| crystal | symmetry | case | theory | remark | result |
|---|---|---|---|---|---|
| GeSi₉C₂ | Pmm2, No. 25 | under uniaxial strain of +2.4% in the [100] direction | r2SCAN | - | D(E) averaged from about 0.4 eV below to about 0.4 eV above E_F 0.038 states/eV per atom; strain energy per atom 5.462 meV per atom; axial stress under uniaxial loading (tensile positive) 4.475 GPa |
| ZrRu2Si | Fm-3m | at 3 GPa | AM05 | - | V/N 14 Å³ per atom |
| MgCdSSe | Pmm2, No. 25 | - | PET-OMAD-S (machine-learned potential) | - | E_form -1.0 eV/atom |
| TiSnSe₄ | P222₁, No. 17 | - | LDA | doubtful: it includes the strain energy of another functional's geometry | E_form -0.5 eV/atom |
| ScHf₂B₆ | P6/mmm, No. 191 | - | PBEsol | - | stiffness matrix element C33 458.2 GPa; stiffness matrix element C44 256.4 GPa; ν (Hill average) 0.123; speed of sound (longitudinal, polycrystalline) 8.058 km/s; speed of sound (shear waves, polycrystal) 5.284 km/s; θ_D from elastic constants 806.9 K |
| ScPtNiCu | Pmmm, No. 47 | - | mBEEF | - | E_form -0.7 eV/atom |
| Ba₂HfS₂Se₂ | I4/mmm, No. 139 | - | TASK | doubtful | hole conductivity effective mass (directional harmonic mean) 0.921 mₑ |
| Hf4S7Te | Pm | - | HSE06+D3(BJ) | - | V/N 22 Å³ per atom |